Computed values

La₃SrTe₄ [Cmmm, orthorhombic] was studied in r²SCAN+rVV10, where its formation enthalpy equals -1.86 eV atom⁻¹.